Relaxed structures from a DFT study of interstitial In near the interface of amorphous HfO2 on amorphous In3GaZn2O8

They can include metastable forms and reference structures, such as a clean host or a free molecule. Learned potentials proposed many of the starting structures, and made any amorphous part.

A periodic cell (Ga10Hf40In31O160Zn20, charge +2, net moment 1 μB), relaxed in r2SCAN:
261
Lattice="11 0 0 0 11 0 0 0 26.6804" pbc="T T T"
O 4.362 5.733 0.332
In 1.722 9.242 0.259
O 5.067 0.005 0.503
Ga 0.838 4.079 0.733
O 3.472 8.256 0.722
In 9.627 1.83 0.932
O 10.498 5.381 0.896
Zn 5.037 1.872 1.056
O 0.416 7.768 1.129
O 6.996 5.307 1.42
Zn 6.907 7.392 1.411
O 7.402 9.642 1.473
O 8.856 7.339 1.602
In 9.603 9.388 1.772
O 0.582 2.608 1.91
In 4.85 9.507 1.945
O 0.684 10.204 1.89
In 1.868 0.942 1.955
O 1.942 5.062 1.952
In 3.639 6.513 2.095
Zn 7.194 0.422 2.221
In 8.876 5.246 2.311
O 9.217 0.4 2.445
O 3.554 2.148 2.404
Zn 5.879 4.128 2.407
Ga 0.725 6.441 2.41
O 6.399 2.281 2.458
O 9.136 3.187 2.746
O 5.374 7.611 2.743
O 3.106 10.4 2.926
Zn 2.999 3.797 3.241
O 2.101 7.317 3.335
O 4.573 5.021 3.462
O 5.754 10.717 3.521
O 10.499 5.883 3.655
In 1.517 9.238 3.687
Zn 4.21 0.86 3.814
Zn 7.709 2.446 3.887
O 10.256 9.074 3.884
In 10.966 3.366 3.963
O 7.885 5.614 4.224
O 0.65 1.26 4.265
In 9.912 0.111 4.463
In 5.75 6.586 4.61
In 9.211 7.363 4.6
O 1.818 3.954 4.729
O 7.964 0.679 4.857
O 7.266 8.086 4.881
In 6.596 9.928 5.281
O 3.449 1.298 5.487
O 7.002 3.12 5.603
O 9.763 3.661 5.648
O 3.825 6.942 5.691
Ga 8.067 4.648 5.831
O 1.797 9.375 5.778
In 2.549 5.31 6.093
In 1.495 0.994 6.198
O 6.307 5.541 6.321
O 4.734 9.692 6.379
O 9.872 7.795 6.532
Ga 3.303 8.493 6.518
O 10.554 10.994 6.513
In 7.611 1.433 6.79
Zn 5.436 3.636 6.753
Ga 4.246 0.408 6.886
Zn 0.196 9.133 6.932
O 7.414 10.381 7.19
O 5.562 1.603 7.36
O 3.724 4.199 7.37
O 0.996 5.508 7.441
In 10.632 3.926 7.602
O 8.746 5.155 7.569
O 2.739 0.272 7.936
O 0.779 2.162 7.888
Ga 9.113 6.943 7.923
O 8.961 2.259 8.073
Zn 6.147 6.185 8.075
O 2.775 8.089 8.257
In 10.232 0.579 8.564
O 6.169 4.192 8.706
O 7.508 7.494 8.721
Zn 1.428 6.704 8.927
O 0.354 9.733 8.861
In 6.972 9.561 9.025
Zn 2.123 1.893 9.24
Zn 5.405 1.401 9.284
O 10.392 7.005 9.272
In 8.039 3.694 9.376
In 4.156 4.489 9.396
In 2.494 9.756 9.519
O 5.134 10.527 9.649
O 10.047 4.222 9.831
O 5.166 6.491 9.767
O 8.894 10.154 9.75
O 3.914 2.454 9.893
O 7.043 1.928 10.206
O 2.577 5.614 10.24
Ga 10.418 8.788 10.254
O 10.269 1.296 10.539
O 2.124 0.444 10.677
O 1.328 8.015 10.716
Ga 9.821 5.913 10.78
In 6.93 7.019 10.955
O 7.955 5.207 11.145
In 3.67 7.227 11.071
O 1.556 2.965 11.22
O 6.639 9.042 11.157
In 8.432 0.639 11.28
O 9.115 7.635 11.296
O 3.54 9.228 11.489
Ga 5.186 10.121 11.564
In 10.479 3.047 11.71
Zn 0.591 0.375 11.811
In 3.288 1.819 11.872
In 6.232 2.887 11.94
O 10.73 9.656 12.035
O 4.211 3.975 12.092
In 1.989 4.763 12.113
O 10.806 5.23 12.222
O 5.365 1.001 12.322
O 8.37 2.663 12.336
O 5.337 6.808 12.502
In 1.323 8.346 12.795
Zn 8.197 4.563 13.018
O 7.994 10.665 13.037
In 9.073 8.774 13.085
O 10.823 1.493 13.187
O 2.627 6.536 13.151
Ga 4.824 5.241 13.314
O 2.586 0.959 13.604
O 5.209 9.868 13.599
O 6.366 4.192 13.663
O 10.709 7.515 13.877
O 1.232 3.936 13.983
O 7.721 7.577 14.021
Zn 5.893 8.065 13.96
Hf 6.398 0.37 14.327
Zn 3.4 10.358 14.361
O 9.244 4.691 14.528
Hf 0.041 5.635 14.471
O 2.267 8.753 14.647
Zn 9.777 0.753 14.727
Hf 1.192 2.022 14.746
O 5.269 1.953 15.079
O 4.335 5.325 15.072
Hf 3.169 7.061 15.44
O 0.497 10.974 15.416
O 8.11 0.352 15.463
Zn 8.338 6.742 15.609
O 10.439 2.445 15.684
O 4.949 8.015 15.658
Hf 5.851 3.901 15.786
O 1.538 5.938 15.885
O 2.502 2.418 16.24
O 5.813 10.742 16.169
O 7.524 2.796 16.348
O 10.059 6.009 16.333
O 3.119 10.746 16.291
O 6.999 5.439 16.378
Hf 9.276 3.889 16.495
Hf 1.364 9.778 16.723
Hf 4.352 1.23 16.861
O 7.676 7.959 17.048
Hf 5.845 8.939 17.238
O 4.74 3.418 17.335
O 2.555 7.88 17.296
Hf 7.838 0.947 17.376
O 10.844 8.331 17.403
O 0.157 4.121 17.618
Hf 0.681 6.456 17.726
O 9.521 10.711 17.702
Hf 2.025 3.338 17.943
O 5.971 1.284 18.307
O 9.266 2.112 18.269
O 8.639 4.662 18.252
Hf 7.099 6.035 18.366
O 5.326 7.389 18.426
Hf 9.071 8.828 18.358
O 4.521 9.917 18.533
O 7.251 10.044 18.516
O 1.319 10.7 18.497
O 3.395 1.904 18.673
O 2.222 5.195 18.736
O 0.921 2.148 19.149
Hf 10.51 0.58 19.278
O 6 4.835 19.361
Hf 3.633 8.167 19.406
Hf 5.274 3.013 19.465
Hf 10.08 3.698 19.478
O 10.703 5.885 19.521
O 8.365 7.204 19.497
O 1.513 7.723 19.728
O 10.037 9.495 20.017
Hf 2.534 0.69 20.107
Hf 5.924 10.713 20.054
O 6.865 2.445 20.499
O 4.547 1.054 20.728
O 9.85 1.958 20.732
Hf 1.556 5.789 20.673
O 3.646 6.594 20.677
O 2.742 9.716 20.739
O 8.739 4.518 20.753
O 5.11 9.046 20.916
O 0.667 0.19 21.026
O 4.311 3.698 21.144
O 0.519 4.006 21.052
Hf 9.312 6.366 21.17
Hf 0.728 9.081 21.213
O 7.373 10.674 21.375
O 2.324 1.938 21.721
O 0.13 6.99 21.889
Hf 7.511 3.488 22.008
Hf 0.345 2.148 22.11
O 8.04 7.626 22.095
Hf 4.424 5.498 22.235
O 6.435 5.207 22.389
O 2.283 5.643 22.556
Hf 3.927 9.134 22.608
Hf 4.172 2.158 22.665
Hf 8.228 9.539 22.669
O 1.985 8.565 22.828
O 10.243 9.403 22.8
O 4.209 0.036 23.109
O 8.878 5.385 23.095
O 6.209 2.362 23.25
O 8.916 2.622 23.287
O 4.829 7.37 23.283
O 4.051 4.053 23.628
O 0.619 0.675 23.729
O 0.462 3.259 23.823
Hf 7.271 6.598 23.812
Hf 1.365 6.871 23.846
O 7.289 8.658 24.264
O 8.632 10.929 24.253
Hf 9.74 4.205 24.55
O 3.229 1.837 24.56
Hf 7.534 1.706 24.687
Hf 10.519 10.251 24.698
O 6.142 0.188 24.913
O 10.943 5.909 24.91
O 3.757 9.194 24.853
O 5.766 5.786 24.994
O 2.812 6.297 25.065
O 0.592 8.5 25.24
Hf 4.136 0.116 25.256
Hf 1.192 1.89 25.277
O 8.068 3.503 25.509
O 8.407 6.269 25.504
Hf 3.871 4.309 25.601
Hf 4.498 7.373 25.591
Hf 7.284 9.887 26.07
O 10.854 0.566 26.206
O 10.617 3.116 26.193
O 9.295 9.147 26.218
O 5.311 3.14 26.336
O 2.188 3.494 26.296
Zn 6.774 4.685 26.296
Hf 10.039 7.106 26.356
O 2.389 0.302 26.502
O 6.047 8.285 26.547
O 7.926 0.952 26.643

A periodic cell (Ga10Hf40In31O160Zn20, charge +2, net moment 1 μB), relaxed in r2SCAN:
261
Lattice="11 0 0 0 11 0 0 0 26.6804" pbc="T T T"
O 4.364 5.724 0.325
In 1.736 9.25 0.267
O 5.078 10.989 0.512
Ga 0.852 4.069 0.738
O 3.482 8.252 0.736
In 9.65 1.82 0.936
O 10.526 5.382 0.906
Zn 5.051 1.864 1.048
O 0.431 7.766 1.136
O 6.989 5.301 1.43
Zn 6.922 7.4 1.415
O 7.448 9.621 1.472
O 8.873 7.326 1.598
In 9.645 9.377 1.796
O 0.594 2.604 1.911
O 0.738 10.182 1.934
In 1.882 0.938 2.02
O 1.955 5.03 1.989
In 4.847 9.5 1.966
In 3.666 6.487 2.096
Zn 7.236 0.403 2.2
In 8.879 5.251 2.308
O 3.572 2.156 2.401
Zn 5.911 4.094 2.431
Ga 0.745 6.433 2.412
O 9.267 0.396 2.465
O 6.404 2.247 2.471
O 9.149 3.192 2.718
O 5.394 7.598 2.76
O 3.147 10.413 3.011
Zn 2.998 3.777 3.289
O 2.141 7.277 3.347
O 4.593 4.989 3.491
O 5.811 10.695 3.512
O 10.52 5.856 3.664
In 1.577 9.201 3.748
Zn 4.305 0.894 3.806
Zn 7.781 2.374 3.862
O 10.289 9.057 3.902
In 10.969 3.416 3.955
O 7.883 5.599 4.229
O 0.731 1.3 4.256
In 10.004 0.11 4.505
In 5.792 6.525 4.606
In 9.247 7.346 4.651
O 1.842 3.895 4.829
O 8.043 0.655 4.876
O 7.271 8.015 5.003
In 6.646 9.905 5.266
O 3.659 1.551 5.476
O 6.988 3.051 5.532
O 9.749 3.639 5.633
Ga 8.045 4.601 5.83
O 1.867 9.12 5.822
O 3.973 6.906 5.861
In 1.587 1.353 6.19
In 2.584 5.322 6.152
O 6.255 5.366 6.341
Zn 5.245 3.411 6.363
O 4.763 9.758 6.363
O 10.727 0.053 6.521
O 9.896 7.882 6.547
Ga 3.411 8.485 6.623
In 7.621 1.42 6.818
Ga 4.3 0.484 6.868
Zn 0.287 9.163 6.949
O 7.456 10.373 7.147
O 3.827 4.158 7.349
O 5.596 1.662 7.45
O 8.722 5.251 7.477
O 1.017 5.531 7.461
In 10.53 4.014 7.636
O 2.713 0.355 7.751
Zn 6.083 6.483 7.798
O 0.787 2.314 7.914
Ga 9.049 7.027 7.892
O 9.047 2.264 8.009
O 3.016 8.107 8.453
In 10.316 0.525 8.567
O 7.439 7.645 8.626
O 0.545 9.695 8.872
Zn 1.347 6.654 8.987
In 7.027 9.821 9.062
O 10.3 6.959 9.248
Zn 5.391 1.466 9.433
Zn 1.888 2.117 9.446
In 4.287 4.386 9.359
In 2.644 10.007 9.407
O 5.29 6.332 9.544
O 7.256 0.953 9.737
In 8.173 3.116 9.698
O 9.11 9.976 9.714
O 4.827 10.54 9.662
O 3.771 2.436 9.891
O 6.173 3.55 9.939
O 9.977 4.205 9.861
O 2.698 5.549 10.159
Ga 10.523 8.719 10.244
O 10.283 1.312 10.523
In 3.722 7.336 10.547
O 2.108 0.507 10.717
O 1.222 7.716 10.734
Ga 9.749 5.895 10.792
In 6.954 7.063 10.794
O 6.537 9.087 11.036
In 8.533 0.397 11.305
O 1.467 2.985 11.266
O 7.965 5.327 11.334
O 9.113 7.671 11.293
O 3.406 9.134 11.507
Ga 5.06 10.113 11.531
Zn 0.588 0.382 11.846
O 8.252 2.55 11.843
In 3.299 1.878 11.917
In 10.404 3.086 11.852
In 6.212 3.132 12.007
In 1.974 4.83 12.022
O 10.852 9.612 12.045
O 4.072 3.967 12.235
O 10.828 5.249 12.203
O 5.441 1.129 12.291
O 5.263 6.841 12.329
In 1.476 8.288 12.731
In 9.19 8.687 13.109
O 8.038 10.511 13.099
O 10.718 1.474 13.212
Ga 4.611 5.394 13.3
Zn 7.954 5.414 13.286
O 2.623 6.43 13.313
O 5.173 9.897 13.5
O 2.555 0.947 13.601
O 6.308 4.397 13.668
Zn 5.854 8.048 13.822
O 1.198 3.885 13.945
O 7.716 7.382 13.931
O 10.784 7.493 13.87
Hf 6.368 0.398 14.268
O 9.271 4.587 14.407
Hf 0.065 5.589 14.431
Zn 3.376 10.352 14.375
Hf 1.161 2.015 14.74
O 2.268 8.75 14.657
Zn 9.761 0.7 14.798
O 5.281 2.009 15.042
O 4.331 5.372 15.125
O 0.468 10.948 15.411
O 8.041 0.433 15.452
Hf 3.146 7.059 15.472
O 4.96 8.044 15.569
O 10.429 2.428 15.724
Zn 8.352 6.829 15.681
Hf 5.825 3.959 15.756
O 1.523 5.905 15.915
O 5.721 10.748 16.076
O 2.482 2.445 16.213
O 10.03 6.004 16.267
O 3.075 10.783 16.295
O 7.499 2.848 16.358
Hf 9.255 3.911 16.444
O 7.006 5.481 16.359
Hf 1.35 9.774 16.726
Hf 4.325 1.28 16.812
O 7.66 8.038 17.011
Hf 5.802 8.967 17.185
O 4.713 3.453 17.313
O 2.531 7.903 17.308
Hf 7.813 1.003 17.377
O 10.8 8.327 17.398
O 0.13 4.153 17.606
Hf 0.64 6.45 17.715
O 9.496 10.743 17.689
Hf 2.003 3.363 17.919
O 8.633 4.694 18.219
O 5.933 1.301 18.261
O 9.235 2.135 18.284
Hf 7.077 6.044 18.358
O 5.302 7.397 18.367
Hf 9.044 8.868 18.363
O 4.502 9.916 18.515
O 7.214 10.079 18.482
O 1.292 10.708 18.494
O 3.372 1.925 18.649
O 2.195 5.21 18.732
O 0.897 2.171 19.125
Hf 10.49 0.605 19.272
Hf 5.252 3.02 19.442
O 5.99 4.842 19.352
Hf 3.62 8.171 19.394
Hf 10.059 3.721 19.461
O 10.68 5.901 19.52
O 8.34 7.227 19.478
O 1.5 7.738 19.734
O 10.019 9.521 20.014
Hf 5.902 10.71 20.035
Hf 2.518 0.703 20.087
O 6.848 2.437 20.47
O 4.53 1.058 20.704
O 9.834 1.98 20.732
O 8.709 4.536 20.732
Hf 1.542 5.802 20.671
O 3.644 6.593 20.66
O 2.731 9.732 20.73
O 5.093 9.042 20.895
O 0.654 0.209 21.017
O 0.502 4.021 21.045
O 4.31 3.699 21.133
Hf 9.3 6.377 21.161
Hf 0.72 9.097 21.208
O 7.349 10.659 21.363
O 2.317 1.948 21.709
O 0.119 6.999 21.885
Hf 7.506 3.472 21.986
Hf 0.338 2.163 22.106
O 8.028 7.633 22.088
Hf 4.425 5.5 22.221
O 6.438 5.195 22.389
O 2.284 5.653 22.547
Hf 3.923 9.136 22.6
Hf 4.167 2.156 22.655
Hf 8.22 9.546 22.669
O 1.98 8.574 22.82
O 10.236 9.409 22.796
O 4.215 0.036 23.104
O 8.891 5.394 23.086
O 6.208 2.352 23.237
O 8.909 2.627 23.282
O 4.828 7.371 23.271
O 4.052 4.054 23.615
O 0.617 0.68 23.729
O 0.462 3.262 23.822
Hf 7.281 6.591 23.809
Hf 1.37 6.876 23.845
O 7.298 8.653 24.267
O 8.633 10.932 24.257
Hf 9.742 4.208 24.548
O 3.233 1.835 24.555
Hf 7.531 1.71 24.691
Hf 10.523 10.248 24.697
O 6.148 0.186 24.922
O 10.951 5.909 24.909
O 3.763 9.193 24.851
O 5.774 5.789 24.992
O 2.821 6.301 25.059
O 0.606 8.501 25.243
Hf 4.142 0.114 25.26
Hf 1.199 1.885 25.28
O 8.07 3.505 25.509
O 8.421 6.259 25.504
Hf 3.88 4.302 25.589
Hf 4.505 7.374 25.59
Hf 7.3 9.88 26.074
O 10.87 0.55 26.212
O 10.623 3.111 26.191
O 9.31 9.14 26.216
O 5.322 3.127 26.318
O 2.193 3.503 26.284
Zn 6.778 4.687 26.302
Hf 10.052 7.106 26.358
O 2.406 0.306 26.514
O 6.055 8.283 26.551
O 7.936 0.947 26.653

A periodic cell (Ga10Hf40In31O160Zn20, net moment 1 μB), relaxed in r2SCAN:
261
Lattice="11 0 0 0 11 0 0 0 26.6804" pbc="T T T"
O 4.345 5.71 0.316
In 1.727 9.247 0.277
O 5.064 10.982 0.498
Ga 0.833 4.073 0.735
O 3.478 8.241 0.714
In 9.616 1.823 0.944
O 10.498 5.375 0.882
Zn 5.048 1.859 1.052
O 0.42 7.755 1.114
O 6.98 5.29 1.422
Zn 6.91 7.389 1.409
O 7.415 9.629 1.464
O 8.861 7.33 1.566
In 9.624 9.376 1.795
O 0.558 2.609 1.894
O 0.709 10.181 1.914
O 1.933 5.029 1.99
In 4.848 9.496 1.961
In 1.839 0.944 2.051
In 3.655 6.479 2.093
Zn 7.221 0.386 2.271
In 8.874 5.257 2.304
O 3.546 2.158 2.379
Ga 0.74 6.447 2.409
O 9.232 0.389 2.47
O 6.379 2.24 2.5
Zn 5.915 4.1 2.466
O 9.113 3.19 2.725
O 5.382 7.594 2.735
O 3.132 10.399 2.954
Zn 3.006 3.775 3.306
O 2.131 7.311 3.309
O 4.575 5.004 3.47
O 5.797 10.68 3.54
O 10.523 5.862 3.657
Zn 4.297 0.887 3.763
In 1.571 9.222 3.766
Zn 7.747 2.4 3.915
O 10.292 9.063 3.888
In 10.951 3.42 3.95
O 0.688 1.29 4.211
O 7.899 5.634 4.193
In 9.97 0.106 4.513
In 5.765 6.596 4.619
In 9.25 7.364 4.663
O 1.835 3.844 4.838
O 8.024 0.68 4.925
O 7.287 8.087 4.892
In 6.654 9.937 5.335
O 3.517 1.391 5.404
O 7.037 3.097 5.601
O 9.768 3.661 5.645
O 3.87 6.893 5.744
Ga 8.072 4.661 5.805
O 1.892 9.18 5.839
In 1.546 1.395 6.164
In 2.588 5.268 6.172
O 6.305 5.503 6.285
O 4.755 9.714 6.384
O 10.728 0.108 6.521
O 9.898 8.005 6.536
Ga 3.41 8.431 6.617
Zn 5.473 3.604 6.725
Ga 4.238 0.446 6.805
In 7.626 1.462 6.897
Zn 0.322 9.229 6.966
O 7.481 10.393 7.214
O 5.556 1.578 7.385
O 3.776 4.139 7.415
O 8.795 5.39 7.398
O 1.014 5.57 7.458
In 10.532 4.046 7.653
O 2.721 0.442 7.832
O 0.808 2.35 7.912
Ga 9.122 7.136 7.908
O 9.031 2.328 8.105
Zn 6.457 6.105 8.067
O 2.986 8.095 8.447
In 10.328 0.606 8.558
O 6.388 4.101 8.592
O 7.53 7.635 8.737
O 0.544 9.757 8.887
Zn 1.403 6.68 8.991
In 7.042 9.779 9.117
Zn 5.34 1.329 9.334
Zn 2.078 2.1 9.329
O 10.377 7.047 9.258
In 4.394 4.455 9.394
In 2.649 9.992 9.414
In 8.016 3.408 9.687
O 5.343 6.419 9.704
O 9.102 10.048 9.741
O 4.856 10.437 9.654
O 7.2 1.072 9.791
O 10.007 4.277 9.803
O 3.936 2.483 9.943
O 2.744 5.587 10.197
Ga 10.531 8.788 10.265
O 10.39 1.282 10.519
In 3.732 7.385 10.593
O 2.187 0.533 10.706
Ga 9.808 5.964 10.775
O 1.274 7.801 10.761
In 6.977 7.11 10.98
O 6.57 9.132 11.144
O 1.575 3.048 11.161
O 8.016 5.335 11.187
In 8.572 0.544 11.276
O 9.145 7.71 11.322
O 3.432 9.162 11.585
Ga 5.066 10.144 11.592
In 6.052 2.987 11.719
In 10.555 3.083 11.672
Zn 0.668 0.379 11.856
O 8.423 2.728 11.86
In 3.271 1.899 11.963
In 2.007 4.876 12.071
O 10.841 9.657 12.066
O 10.846 5.276 12.186
O 5.337 0.988 12.32
O 3.906 3.961 12.432
O 5.217 6.819 12.449
In 1.403 8.326 12.793
Zn 8.164 4.488 12.954
In 9.142 8.78 13.123
O 8.065 10.692 13.075
O 10.747 1.496 13.172
Ga 4.861 5.244 13.318
O 2.279 6.462 13.484
O 2.489 0.919 13.606
O 5.162 9.868 13.612
O 6.371 4.16 13.681
O 10.7 7.565 13.935
Zn 5.814 8.039 13.924
O 1.145 3.878 13.95
O 7.672 7.648 14.005
Hf 6.354 0.372 14.3
O 9.274 4.676 14.444
Hf 0.107 5.66 14.43
Zn 3.36 10.355 14.391
Zn 9.72 0.695 14.699
Hf 1.11 2.029 14.741
O 2.232 8.772 14.73
O 5.243 1.949 15.076
O 4.372 5.361 15.093
Hf 3.11 7.002 15.449
O 0.417 10.936 15.413
O 8.048 0.356 15.473
Zn 8.336 6.754 15.541
O 4.891 8.013 15.646
O 10.359 2.4 15.703
Hf 5.843 3.901 15.759
O 1.536 5.828 15.987
O 5.748 10.734 16.149
O 2.45 2.424 16.221
O 7.035 5.423 16.342
O 10.044 6.007 16.292
O 3.06 10.776 16.317
O 7.508 2.8 16.352
Hf 9.254 3.921 16.436
Hf 1.325 9.756 16.69
Hf 4.321 1.242 16.842
O 7.646 7.943 17.034
Hf 5.806 8.924 17.203
O 4.712 3.411 17.316
O 2.504 7.854 17.332
Hf 7.809 0.953 17.376
O 10.799 8.316 17.405
O 0.103 4.098 17.617
Hf 0.634 6.446 17.733
O 9.488 10.699 17.697
Hf 1.981 3.335 17.924
O 8.62 4.65 18.23
O 5.937 1.277 18.299
O 9.217 2.078 18.318
Hf 7.09 6.025 18.329
Hf 9.029 8.822 18.348
O 5.294 7.375 18.403
O 4.49 9.892 18.526
O 7.215 10.036 18.501
O 1.281 10.679 18.496
O 3.359 1.91 18.665
O 2.18 5.169 18.761
O 0.885 2.135 19.14
Hf 10.478 0.561 19.276
O 5.977 4.83 19.321
Hf 5.245 3.012 19.442
Hf 3.59 8.146 19.37
Hf 10.042 3.674 19.466
O 10.667 5.864 19.529
O 8.338 7.189 19.485
O 1.468 7.704 19.74
O 9.998 9.48 20.019
Hf 5.893 10.693 20.037
Hf 2.502 0.674 20.083
O 6.83 2.449 20.494
O 4.518 1.037 20.712
O 9.827 1.939 20.749
O 8.703 4.506 20.739
Hf 1.522 5.769 20.676
O 3.619 6.587 20.666
O 2.72 9.698 20.723
O 5.093 9.034 20.911
O 0.647 0.173 21.025
O 4.288 3.693 21.128
O 0.483 3.99 21.057
Hf 9.286 6.349 21.16
Hf 0.703 9.068 21.205
O 7.345 10.662 21.363
O 2.304 1.925 21.706
O 0.098 6.975 21.896
Hf 7.489 3.477 22.005
Hf 0.328 2.136 22.11
O 8.025 7.62 22.088
Hf 4.404 5.493 22.217
O 6.415 5.199 22.377
Hf 4.151 2.144 22.648
O 2.265 5.634 22.552
Hf 3.91 9.123 22.592
Hf 8.213 9.536 22.66
O 1.967 8.556 22.818
O 10.227 9.395 22.8
O 4.187 0.026 23.101
O 8.855 5.368 23.085
O 6.187 2.35 23.243
O 8.894 2.612 23.288
O 4.813 7.358 23.271
O 4.036 4.045 23.61
O 0.609 0.665 23.735
O 0.446 3.246 23.82
Hf 7.257 6.591 23.808
Hf 1.351 6.867 23.843
O 8.618 10.925 24.245
O 7.277 8.654 24.252
Hf 9.729 4.193 24.548
O 3.219 1.835 24.55
Hf 7.515 1.701 24.689
Hf 10.505 10.239 24.702
O 3.754 9.184 24.843
O 6.129 0.179 24.909
O 10.928 5.9 24.897
O 5.755 5.774 24.987
O 2.803 6.29 25.053
O 0.589 8.494 25.239
Hf 4.12 0.107 25.254
Hf 1.181 1.873 25.29
O 8.048 3.505 25.501
O 8.399 6.27 25.49
Hf 3.865 4.287 25.584
Hf 4.487 7.364 25.59
Hf 7.277 9.882 26.072
O 10.839 0.548 26.21
O 10.6 3.102 26.184
O 9.287 9.141 26.207
O 5.307 3.108 26.306
O 2.17 3.503 26.276
Zn 6.752 4.675 26.303
Hf 10.033 7.107 26.348
O 2.382 0.3 26.491
O 6.051 8.265 26.531
O 7.92 0.948 26.636
